Calculated properties

| formula | space group | method | result |
|---|---|---|---|
| Hf2ZrTiN4Br4 | Fmm2 | r2SCAN+D3(BJ) | volume per atom 20.4 Å³ per atom |
| TiPd3Si3Ge | Pm | DFT (PBE) | mean density of states in a window of roughly ±0.4 eV centred on EF 0.482 states/eV per atom |